First-principles data

Ba₃Sr₃Sb₂As₄ (P6̄2m) by r2SCAN+rVV10 → As 4s orbital occupancy per atom 1.8, barycentre of the filled part of the As 4s band referenced to the valence band edge E_v -9.85 eV, As 4p orbital occupancy per atom 4.5, barycentre of the filled part of the As 4p band referenced to the valence band edge E_v -1.77 eV
Sr-Ca-Ag compound SrCa₂Ag₂ (I4/mmm) by DFT (r2SCAN) → EFG V_zz (Sr) -0.44 ×10²¹ V/m², Sr quadrupolar asymmetry parameter η_Q 0.00, magnitude of e²qQ/h at the Sr site 3.25 MHz, max. NQR freq. (Sr) 0.542 MHz, EFG V_zz (Ca) -0.36 ×10²¹ V/m², Ca quadrupolar asymmetry parameter η_Q 0.00
Zr-Fe-Cu compound Zr₂FeCu (P4/mmm) by DFT (r2SCAN) → bulk resistivity times mean free path along the axis where the product is largest 18.4 ×10⁻¹⁶ Ω m²
PaHTe (P6̄m2) by DFT (r2SCAN) → distance between the nearest protactinium and hydrogen atoms 2.32 Å, distance between the nearest protactinium and tellurium atoms 3.21 Å
Bi6HfO8(PO4)2 (C2) by DFT (r2SCAN) → elastic shear modulus 28.3 GPa, Young's modulus E 73.5 GPa, Poisson ratio (ν) 0.30, theoretical density 8.15 g/cm³, bulk modulus under hydrostatic loading 57.2 GPa, universal anisotropic index 2.7
NiNF (P3̄m1) by r2SCAN+rVV10 → in-plane electron effective mass m*_ab 0.63 mₑ, effective mass of electrons along the crystallographic c axis 5.2 mₑ
lanthanum palladium gold arsenide La₂Pd₃AuAs₄ (P4̄m2) by DFT (r2SCAN) → CIE L* 74, colour parameter a* -1, b* coordinate in CIELAB colour space -1, C* value in CIELAB color space 2
francium nickel iodide FrNiI₃ (P6₃/mmc) by r2SCAN+U+rVV10 → valence-band hole effective mass within the ab plane 1.2 mₑ, hole mass parallel to the c-axis 1.6 mₑ
calcium copper silicide Ca₄Cu₄Si₃ (Cmcm) by DFT (r2SCAN) → bulk resistivity times mean free path along the axis where the product is largest 56.9 ×10⁻¹⁶ Ω m²
Ac(SeO₃)Cl (Pnma) by DFT (r2SCAN) → average QTAIM atomic volume of Ac 23.0 Å³, average QTAIM atomic volume of Se 17.8 Å³, average QTAIM atomic volume of Cl 38.5 Å³, average QTAIM atomic volume of O 18.4 Å³
silver platinum oxide AgPt₂O₆ (P3̄1m) by DFT (r2SCAN) → Ag 4d orbital occupancy per atom 9.3, silver 4d band centre (filled states only, Fermi level at zero) -3.19 eV, Pt 5d orbital occupancy per atom 7.4, platinum 5d band centre (filled states only, Fermi level at zero) -4.53 eV, O 2p orbital occupancy per atom 4.8, oxygen 2p band centre (filled states only, Fermi level at zero) -3.81 eV
ZrInAl2 (I-4m2) by DFT (r2SCAN) → C11 179 GPa, C12 87.5 GPa, C13 45.9 GPa, C33 193 GPa, C44 83.0 GPa, C66 113 GPa